{"formula": "Cs2NiO3", "sg": "Cmcm", "xc": "r²SCAN+U", "energy of formation [eV per atom]": -1.14}
{"formula": "AgMgLuLi", "sg": "F4̄3m, no. 216", "xc": "r2SCAN meta-GGA", "energy above competing phases [meV/atom]": 41}
{"formula": "Ta₂PbCs₂O₇", "sg": "Imm2, no. 44", "xc": "HSE06 hybrid DFT", "computed least direct gap [eV]": 4.78}
{"formula": "CrTlF₃", "sg": "I4/mcm, no. 140", "xc": "r2SCAN meta-GGA", "largest atomic moment [μB]": 3.06, "magnetisation [T]": 0.00, "lead of parallel spins over the best other order [meV per magnetic atom]": -7}